{"compound": "one additional He atom incorporated in an amorphous Ta2N matrix", "system": "one structural model, bottleneck (highest saddle) of the easiest percolating pathway, distances to Ta: 1.82, 2.05, 2.19 Å", "method": "r²SCAN", "remark": "a learned potential made the glass; no mode is imaginary here, as the unstable one also moves the host", "helium vibrational wavenumber in the fixed host (lowest of three modes) [cm^-1]": 224, "intermediate of the three vibrational eigenfrequencies of the He atom in a static host [cm^-1]": 610, "vibration frequency of the stiffest of the three helium modes in a static host [cm^-1]": 900}
{"compound": "one additional He atom incorporated in an amorphous WSi2 matrix", "system": "in one cell, at the highest saddle of the easiest endless path, with nearby atoms W 1.81, Si 2.23, W 2.38 Å away", "method": "r²SCAN", "remark": "a learned potential made the glass; no mode is imaginary here, as the unstable one also moves the host", "helium vibrational wavenumber in the fixed host (lowest of three modes) [cm^-1]": 271, "intermediate of the three vibrational eigenfrequencies of the He atom in a static host [cm^-1]": 627, "vibration frequency of the stiffest of the three helium modes in a static host [cm^-1]": 838}